First-principles data

r²SCAN predicts that Y2PtAg (Fm-3m) (remark: without LO-TO splitting) has a highest-frequency Γ mode without LO–TO splitting of 171 cm^-1.
PBEsol gives trigonal InGa5P3As3 (P3m1) (remark: without LO-TO splitting) a highest-frequency Γ mode without LO–TO splitting of 365 cm^-1.
r²SCAN predicts that Rb2KInBr4 (P2/m) (remark: without LO-TO splitting) has a highest-frequency Γ mode without LO–TO splitting of 119 cm^-1.
r²SCAN predicts that tetragonal AlGa2Ge (P4/mmm) (remark: without LO-TO splitting) has a highest-frequency Γ mode without LO–TO splitting of 212 cm^-1.
PBEsol predicts that BaInGa3 (I-4m2) (+1% biaxial strain in the (001) plane) (remark: without LO-TO splitting) has a highest-frequency Γ mode without LO–TO splitting of 204 cm^-1.
PBEsol predicts that zinc silicate-III (+0.5% biaxial strain in the (010) plane) (remark: without LO-TO splitting) has a highest-frequency Γ mode without LO–TO splitting of 997 cm^-1.
r²SCAN predicts that triclinic Na4H4TeS3 (P1) (remark: without LO-TO splitting) has a highest-frequency Γ mode without LO–TO splitting of 4194 cm^-1.
HSE06 gives orthorhombic Rb2AuI (Cmcm) (remark: without LO-TO splitting) a highest-frequency Γ mode without LO–TO splitting of 93 cm^-1.